Calculated properties

r2SCAN meta-GGA run on intermetallic MgIrZn2 [I-4m2], (100) slab, t_film = 3.8 Å finished: mean nearest-neighbour (NN) spacing = 2.537 angstrom, height difference between the highest and lowest nuclei in the film = 3.148 angstrom, minimum nearest-neighbour distance = 2.438 angstrom
PBEsol+D3(BJ) run on Cd3Zn2S2Se3 [R3m], (11-20) slab, t_film = 4.1 Å (remark: doubtful: it includes the strain energy of another functional's geometry) finished: E_surf = 0.55 J/m²